InO$_4$ScZn (space group R3m), neutral zinc monovacancy, 28 atoms/cell by r2SCAN → average nearest-neighbor outward relaxation at the defect site 0.265 angstrom, largest displacement magnitude among host-lattice atoms 0.334 angstrom
α-AlF$_3$ (space group R$\bar{3}$c), neutral fluorine monovacancy, 32 atoms/cell by PBEsol → average nearest-neighbor outward relaxation at the defect site -0.032 angstrom, largest displacement magnitude among host-lattice atoms 0.068 angstrom
Ge$_2$MgO$_6$Zn (space group R3), neutral magnesium-on-zinc antisite, 40 atoms/cell by PBEsol → average nearest-neighbor outward relaxation at the defect site -0.015 angstrom, largest displacement magnitude among host-lattice atoms 0.023 angstrom
C$_3$GeTa$_4$ (space group P$\bar{4}$3m), neutral germanium monovacancy, 64 atoms/cell by r2SCAN → average nearest-neighbor outward relaxation at the defect site -0.088 angstrom, largest displacement magnitude among host-lattice atoms 0.094 angstrom
O$_8$Rb$_3$Ta (space group I$\bar{4}$2m), neutral rubidium monovacancy (12-fold site), 24 atoms/cell by r2SCAN → average nearest-neighbor outward relaxation at the defect site 0.053 angstrom, largest displacement magnitude among host-lattice atoms 0.116 angstrom
InSn$_3$ (space group Pm$\bar{3}$m), neutral indium monovacancy, 32 atoms/cell by PBE → average nearest-neighbor outward relaxation at the defect site -0.044 angstrom, largest displacement magnitude among host-lattice atoms 0.044 angstrom
TiNb3Co8 (space group P-4m2), neutral Nb vacancy (next to 12 Co and 4 Nb), 24-atom cell by PBEsol → average nearest-neighbor outward relaxation at the defect site -0.044 angstrom, largest displacement magnitude among host-lattice atoms 0.287 angstrom
BCV (space group P$\bar{6}$m2), neutral carbon monovacancy, 36 atoms/cell by LDA → average nearest-neighbor outward relaxation at the defect site 0.003 angstrom, largest displacement magnitude among host-lattice atoms 0.176 angstrom
MoS$_4$Zr (space group P$\bar{6}$m2), neutral molybdenum-on-zirconium antisite, 54 atoms/cell by r2SCAN+D3(BJ) → average nearest-neighbor outward relaxation at the defect site -0.122 angstrom, largest displacement magnitude among host-lattice atoms 0.134 angstrom
S$_3$SeZn$_4$ (space group Amm2), neutral selenium monovacancy, 48 atoms/cell by r2SCAN → average nearest-neighbor outward relaxation at the defect site -0.235 angstrom, largest displacement magnitude among host-lattice atoms 0.695 angstrom
AsGaInSb (space group P3m1), neutral antimony-on-gallium antisite, 36 atoms/cell by PBEsol → average nearest-neighbor outward relaxation at the defect site 0.247 angstrom, largest displacement magnitude among host-lattice atoms 0.255 angstrom
LiHg2Bi (space group Fm-3m), neutral Li-on-Hg antisite, 32-atom cell by PBEsol → average nearest-neighbor outward relaxation at the defect site 0.078 angstrom, largest displacement magnitude among host-lattice atoms 0.193 angstrom
Au$_2$PdPt (space group P2/m), neutral platinum-on-gold antisite (next to 6 Au, 4 Pd and 2 Pt), 32 atoms/cell by PBE → average nearest-neighbor outward relaxation at the defect site -0.016 angstrom, largest displacement magnitude among host-lattice atoms 0.037 angstrom
Al$_2$Ga$_4$N$_3$P$_3$ (space group P3m1), neutral phosphorus monovacancy (site 2 of 3), 36 atoms/cell by PBEsol → average nearest-neighbor outward relaxation at the defect site -0.429 angstrom, largest displacement magnitude among host-lattice atoms 0.543 angstrom
Al$_2$GaSb$_3$ (space group P3m1), neutral antimony monovacancy (next to 1 Al and 3 Ga), 24 atoms/cell by PBE → average nearest-neighbor outward relaxation at the defect site -0.167 angstrom, largest displacement magnitude among host-lattice atoms 0.759 angstrom
MgRuSn4 (space group I4/mcm), neutral Mg vacancy, 24-atom cell by PBE → average nearest-neighbor outward relaxation at the defect site -0.070 angstrom, largest displacement magnitude among host-lattice atoms 0.114 angstrom
CsF$_6$SnTl (space group P3m1), neutral fluorine monovacancy (1-fold site), 27 atoms/cell by PBE → average nearest-neighbor outward relaxation at the defect site -0.266 angstrom, largest displacement magnitude among host-lattice atoms 0.761 angstrom
GeSi$_7$W$_4$ (space group Amm2), neutral silicon monovacancy (site 4 of 5), 36 atoms/cell by r2SCAN → average nearest-neighbor outward relaxation at the defect site -0.029 angstrom, largest displacement magnitude among host-lattice atoms 0.174 angstrom
Ni$_3$Pd$_2$Pt$_3$Si$_4$ (space group Pm), neutral palladium monovacancy (12-fold site), 24 atoms/cell by PBE → average nearest-neighbor outward relaxation at the defect site -0.108 angstrom, largest displacement magnitude among host-lattice atoms 0.223 angstrom
Al$_{10}$MoW (space group P312), neutral aluminum monovacancy (site 4 of 5), 36 atoms/cell by PBEsol → average nearest-neighbor outward relaxation at the defect site -0.036 angstrom, largest displacement magnitude among host-lattice atoms 0.128 angstrom
GaInPSb (space group R3m), neutral antimony monovacancy (next to 1 Ga and 3 In), 32 atoms/cell by PBEsol → average nearest-neighbor outward relaxation at the defect site -0.263 angstrom, largest displacement magnitude among host-lattice atoms 0.496 angstrom
Pb2HfTiO6 (space group Pm), neutral O vacancy (next to 2 Hf), 30-atom cell by PBE → average nearest-neighbor outward relaxation at the defect site 0.046 angstrom, largest displacement magnitude among host-lattice atoms 0.138 angstrom
AsLi$_3$ (space group Fm$\bar{3}$m), neutral lithium monovacancy (next to 4 As and 4 Li), 64 atoms/cell by PBE → average nearest-neighbor outward relaxation at the defect site -0.426 angstrom, largest displacement magnitude among host-lattice atoms 0.877 angstrom
CdMg$_2$Te$_4$Zn (space group Pm), neutral tellurium monovacancy (next to 1 Cd, 1 Mg and 2 Zn), 32 atoms/cell by PBEsol → average nearest-neighbor outward relaxation at the defect site -0.041 angstrom, largest displacement magnitude among host-lattice atoms 1.345 angstrom
C$_5$Si$_4$Ta (space group P3m1), neutral silicon monovacancy (site 2 of 4), 40 atoms/cell by r2SCAN → average nearest-neighbor outward relaxation at the defect site 0.191 angstrom, largest displacement magnitude among host-lattice atoms 0.192 angstrom
InN$_8$Sc$_4$Y$_3$ (space group Pm), neutral yttrium monovacancy (site 3 of 3), 32 atoms/cell by PBE → average nearest-neighbor outward relaxation at the defect site 0.117 angstrom, largest displacement magnitude among host-lattice atoms 0.152 angstrom
Al$_2$As$_5$In$_4$Sb (space group Cm), neutral indium-on-aluminum antisite (next to 4 As), 36 atoms/cell by r2SCAN → average nearest-neighbor outward relaxation at the defect site 0.144 angstrom, largest displacement magnitude among host-lattice atoms 0.156 angstrom
Mo$_2$W$_3$ (space group I4/mmm), neutral tungsten monovacancy (next to 4 Mo and 4 W), 25 atoms/cell by PBEsol → average nearest-neighbor outward relaxation at the defect site -0.018 angstrom, largest displacement magnitude among host-lattice atoms 0.022 angstrom
CGe$_3$Si$_4$ (space group P$\bar{4}$3m), neutral germanium monovacancy, 32 atoms/cell by PBEsol → average nearest-neighbor outward relaxation at the defect site -0.449 angstrom, largest displacement magnitude among host-lattice atoms 0.500 angstrom
GeO$_4$Si (space group P2$_1$/c), neutral silicon-on-germanium antisite, 36 atoms/cell by PBE → average nearest-neighbor outward relaxation at the defect site -0.076 angstrom, largest displacement magnitude among host-lattice atoms 0.090 angstrom
P$_2$SnZn (space group P$\bar{4}$m2), neutral zinc-on-tin antisite, 32 atoms/cell by PBE → average nearest-neighbor outward relaxation at the defect site -0.141 angstrom, largest displacement magnitude among host-lattice atoms 0.141 angstrom
HfO$_4$Sn (space group F$\bar{4}$3m), neutral hafnium monovacancy, 24 atoms/cell by PBE → average nearest-neighbor outward relaxation at the defect site -0.130 angstrom, largest displacement magnitude among host-lattice atoms 0.130 angstrom